compound	symmetry	functional	net spin moment [Bohr magnetons per atom]
monoclinic CuSe2O5	C2/c	r²SCAN+rVV10	0.00
monoclinic AgMn5Br12	C2/m	r²SCAN+U+rVV10	0.00
orthorhombic La3PdSi3	Imm2	r2SCAN meta-GGA	0.09
rhombohedral Zr2CoZn16	R3m	r2SCAN meta-GGA	0.08
orthorhombic EuBeH4	Pnma	r2SCAN meta-GGA	1.17
Y6ScIn5	Immm	r2SCAN meta-GGA	0.00
triclinic K2UCl4F2	P-1	r²SCAN+U	0.22
Li3Mn2HfSe6	C2/m	r2SCAN meta-GGA	0.75
ScRh4PdGa2	P4/mmm	r2SCAN meta-GGA	0.15
monoclinic Na2Pb3NpS6	C2/m	r²SCAN+rVV10	0.00
monoclinic K2CeAu2Se4	C2/m	r²SCAN+rVV10	0.00
trigonal VCr3Ga2C2	P3m1	r2SCAN meta-GGA	0.00